AgSrSF (space group P4/nmm), under uniaxial strain of -3.6% in the [001] direction, other dimensions fixed by PBEsol (remark: doubtful) => average high-frequency dielectric constant 5.380, n_avg (long-wavelength limit, mean over directions) 2.320